## FeNiSi2 [P2_1], (1 0 0) surface, 4.5 Å thick
PBE results
remark: doubtful
mean distance to the nearest neighbour: 2.295 Å
distance between the film's outermost nuclei: 2.766 Å
shortest distance between two atoms: 2.267 Å

## GaAl4As4Sb [R3m], (11-20) surface, 4.1 Å thick
PBE results
mean distance to the nearest neighbour: 2.446 Å
distance between the film's outermost nuclei: 3.057 Å
shortest distance between two atoms: 2.418 Å

## MoSeTe [P21/m], sheet, 1 layer
PBE+D3(BJ) results
mean distance to the nearest neighbour: 2.608 Å
height between the outermost atoms: 3.736 Å
lattice constant a: 3.246 Å
lattice constant b: 6.290 Å

## LiC6 [P6/mmm], (10-10) surface, 3.7 Å thick
PBEsol results
mean distance to the nearest neighbour: 1.465 Å
distance between the film's outermost nuclei: 2.350 Å
shortest distance between two atoms: 1.287 Å

## orthorhombic MnP [Pnma], (0 0 1) surface, 11.7 Å thick
PBE results
mean distance to the nearest neighbour: 2.277 Å
distance between the film's outermost nuclei: 10.96 Å
shortest distance between two atoms: 2.256 Å

## PtNi3Al4 [Cmmm], (100) surface, 5.8 Å film
PBEsol results
mean distance to the nearest neighbour: 2.417 Å
distance between the film's outermost nuclei: 5.353 Å
shortest distance between two atoms: 2.378 Å

## Zr2Si [I4/mcm], (1 0 1) surface, 4.1 Å thick
PBEsol results
mean distance to the nearest neighbour: 2.683 Å
distance between the film's outermost nuclei: 2.579 Å
shortest distance between two atoms: 2.571 Å

## Li3PS4 [I-42m], (1 0 0) surface, 5.5 Å thick
PBEsol results
mean distance to the nearest neighbour: 2.140 Å
distance between the film's outermost nuclei: 4.976 Å
shortest distance between two atoms: 2.000 Å

## tetragonal scheelite BiVO4 [I41/a], (001) surface, 8.7 Å film
PBEsol results
mean distance to the nearest neighbour: 1.823 Å
distance between the film's outermost nuclei: 7.492 Å
shortest distance between two atoms: 1.671 Å

## TiSSe [R3m], isolated sheet, thickness of 5 layers
PBE+D3(BJ) results
mean distance to the nearest neighbour: 2.471 Å
height between the outermost atoms: 27.42 Å
mean spacing of the layers: 6.072 Å

## TiPtCuAl3 [Amm2], (0 1 0) surface, 5.5 Å thick
PBEsol results
mean distance to the nearest neighbour: 2.597 Å
distance between the film's outermost nuclei: 3.952 Å
shortest distance between two atoms: 2.507 Å

## AgAu, (101) film, about 10 Å thick ({111} on the underlying cubic axes), with Fe for the outermost Ag
PBE results
mean distance to the nearest neighbour: 2.783 Å
height between the outermost atoms: 7.201 Å
distance from a replaced site to the nearest atom of the rest of the film: 2.680 Å

## TiZr2N3 [P-3m1], (10-10) surface, 11.0 Å film
PBE results
mean distance to the nearest neighbour: 2.121 Å
distance between the film's outermost nuclei: 9.796 Å
shortest distance between two atoms: 1.930 Å

## HfO2 [P4_2/nmc], (1 0 0) surface, 7.1 Å thick
LDA results
mean distance to the nearest neighbour: 1.993 Å
distance between the film's outermost nuclei: 5.603 Å
shortest distance between two atoms: 1.977 Å

## RhSn [P213], (001) surface, 7.7 Å film
PBEsol results
mean distance to the nearest neighbour: 2.632 Å
distance between the film's outermost nuclei: 6.078 Å
shortest distance between two atoms: 2.602 Å

## GaAlNAs [R3m], (11-20) surface, 3.5 Å thick
PBE results
mean distance to the nearest neighbour: 1.983 Å
distance between the film's outermost nuclei: 2.886 Å
shortest distance between two atoms: 1.808 Å